Calculated properties

C1 Co2 Ni1 Sc1 (space group P4/mmm), neutral Ni vacancy (V_Ni), 30-atom supercell, referenced to the pure elements; r²SCAN+rVV10; formation energy: 0.0 eV
NaSe (space group P63/mmc), (11-20) surface, 7.0 Å film; HSE06; calculated lowest direct band-gap energy E_dir: 1.686 eV
Ge1 Pt4 Si3 Ti4 (space group I-42m), neutral Ti-on-Pt antisite (Ti_Pt), 24-atom supercell, referenced to the pure elements; HSE06; formation energy: 4.9 eV
ZrTi4Ir (space group C2/m), (010) surface, 9.0 Å film; HSE06; work function φ: 4.2 eV
C54 TiSi2 (space group Fddd), substitutional Sb impurity at the Ti site (Sb_Ti), substituted fraction x = 1/12; HSE06; mean density of states in a window of roughly ±0.4 eV centred on EF: 0.295 states/eV per atom
Nb1 O4 Y1 (010) surface (space group P2/c), film 5.4 angstroms in thickness; HSEsol; ionisation energy: 8.2 eV
Se4 Sn1 Zr1, substitutional Y impurity at the Zr site (Y_Zr) in a sheet, substituted fraction x = 1/4; TASK; work function φ: 6.6 eV
Cu1 In1 Pd2 Sc4 (space group R-3m), neutral In-on-Pd antisite (In_Pd), 32-atom supercell; GGA-PBEsol; mean density of states in a window of roughly ±0.4 eV centred on EF: 0.770 states/eV per atom